Formula	Space group	Case	Functional	Result
Lu2Ir3Al9	Cmcm	-	r2SCAN, from the Fermi surface	directionally averaged Drude plasma energy 3.45 eV
B20 RhSi	P213	(210) surface	r2SCAN	surface formation energy 1.68 J/m^2